DFT results

| Crystal | Case | Theory | Remark | Result |
|---|---|---|---|---|
| one Br atom on free-standing graphene with a divacancy whose 4 rim atoms are replaced by N | at the transition state for passing through | r2SCAN+rVV10 | within the noise | 3rd highest guest frequency from a partial Hessian with the sheet frozen, negative if imaginary -77 cm-1 |
| one Se atom on free-standing graphene with a divacancy whose 4 rim atoms each carry one H | at the transition state for passing through | r2SCAN+rVV10 | within the noise | 3rd largest harmonic wavenumber from the guest-only partial Hessian (sheet fixed) 16 cm-1 |